Crystal; Symmetry; Method; Remark; E_mix (ref. Hf2SnSSe5 and Hf2SnSTe5, both Cm) [meV per atom]
triclinic Hf2SnSTe4Se; P1, triclinic; GGA-PBEsol; doubtful: it includes the strain energy of another functional's geometry; 8.142